First-principles data

formula & space group & functional & magnetic moment per atom [μ_B/atom] \\
\hline
GeLi₂MgSe₄ & I4̄, #82 & r²SCAN & 0.00 \\